{"formula": "the gas-phase dissociative ionization e⁻ + SnH2(OMe) → SnH2⁺ (as loosely held pieces) + OCH3 + 2 e⁻", "xc": "ωB97M-V//ωB97X-D3(BJ)", "remark": "not checked against measurements", "reaction threshold energy from thermochemistry at 0 K [eV]": 9.84}
{"formula": "the gas-phase ion-pair formation e⁻ + BF3(NCMe) → BF3⁻ + MeCN⁺ + e⁻", "case": "NCMe: acetonitrile", "xc": "CCSD(T)//ωB97X-D3(BJ)", "remark": "not checked against measurements", "reaction threshold energy from thermochemistry at 0 K [eV]": 13.07}
{"formula": "gas-phase dissociative electron attachment e⁻ + Cu(acac)(C2H4) → Cu(acac)⁻ + C2H4", "case": "acac: acetylacetonato", "xc": "PBE0-D3(BJ)//ωB97X-D3(BJ)", "remark": "not checked against measurements", "reaction threshold energy from thermochemistry at 0 K [eV]": 1.25}
{"formula": "ion-pair dissociation channel e⁻ + InOCl → InO⁺ + Cl⁻ + e⁻ (gas phase, cation as loosely bound fragments)", "xc": "B2GP-PLYP-D3(BJ)//ωB97X-D3(BJ)", "remark": "not checked against measurements", "reaction threshold energy from thermochemistry at 0 K [eV]": 8.59}
{"formula": "EI fragmentation of gaseous La(SH) to La⁺ (La(SH) + e⁻ → La⁺ + SH + 2e⁻)", "xc": "B2GP-PLYP-D3(BJ)//ωB97X-D3(BJ)", "remark": "not checked against measurements; an atom's spin-orbit lowering may be too small", "reaction threshold energy from thermochemistry at 0 K [eV]": 9.50}
{"formula": "gas-phase dissociative ionization e⁻ + TiMeF3 → TiF3 + CH3⁺ + 2 e⁻", "xc": "r2SCAN-D4//ωB97X-D3(BJ)", "remark": "not checked against measurements", "reaction threshold energy from thermochemistry at 0 K [eV]": 12.68}
{"formula": "the gas-phase dissociative electron attachment e⁻ + W(OH) → W + OH⁻", "xc": "CCSD(T)//ωB97X-D3(BJ)", "remark": "not checked against measurements; includes a large, rough spin-orbit shift; a ground state's spin is unsure", "reaction threshold energy from thermochemistry at 0 K [eV]": 2.70}
{"formula": "the gas-phase dissociative ionization e⁻ + WOF → WO⁺ + F + 2 e⁻", "xc": "r2SCAN-D4//ωB97X-D3(BJ)", "remark": "not checked against measurements", "reaction threshold energy from thermochemistry at 0 K [eV]": 13.91}
{"formula": "gas-phase ion-pair formation e⁻ + ZrCp(NH2) → Zr(NH2)⁺ + Cp⁻ + e⁻", "xc": "CCSD(T)//ωB97X-D3(BJ)", "remark": "not checked against measurements", "reaction threshold energy from thermochemistry at 0 K [eV]": 8.92}
{"formula": "gas-phase dissociative ionization e⁻ + GaMe(NH3) → GaMe + NH3⁺ + 2 e⁻", "xc": "B2GP-PLYP-D3(BJ)//ωB97X-D3(BJ)", "remark": "not checked against measurements", "reaction threshold energy from thermochemistry at 0 K [eV]": 10.36}
{"formula": "the gas-phase dissociative ionization e⁻ + SFBr → SBr⁺ + F + 2 e⁻", "xc": "B2GP-PLYP-D3(BJ)//ωB97X-D3(BJ)", "remark": "not checked against measurements", "reaction threshold energy from thermochemistry at 0 K [eV]": 12.62}
{"formula": "gas-phase dissociative ionization e⁻ + GeMe3(NH2) → GeMe2(NH2)⁺ + CH3 + 2 e⁻", "xc": "r2SCAN-D4//ωB97X-D3(BJ)", "remark": "not checked against measurements", "reaction threshold energy from thermochemistry at 0 K [eV]": 9.07}
{"formula": "the gas-phase dissociative electron attachment e⁻ + SiH3(NEt2) → SiH2(NEt2) + H⁻", "xc": "PBE0-D3(BJ)//ωB97X-D3(BJ)", "remark": "not checked against measurements", "reaction threshold energy from thermochemistry at 0 K [eV]": 2.97}
{"formula": "polar dissociation of an isolated GeF₃(OH) molecule to GeF₃⁺ and OH⁻ by electron impact", "xc": "r2SCAN-D4//ωB97X-D3(BJ)", "remark": "not checked against measurements", "reaction threshold energy from thermochemistry at 0 K [eV]": 12.80}
{"formula": "gas-phase dissociative ionization e⁻ + SeHEt → SeH⁺ + C2H5 + 2 e⁻", "xc": "ωB97M-V//ωB97X-D3(BJ)", "remark": "not checked against measurements", "reaction threshold energy from thermochemistry at 0 K [eV]": 12.35}
{"formula": "gas-phase ion-pair formation e⁻ + InH2Me → InH2⁺ + CH3⁻ + e⁻", "xc": "PBE0-D3(BJ)//ωB97X-D3(BJ)", "remark": "not checked against measurements", "reaction threshold energy from thermochemistry at 0 K [eV]": 9.41}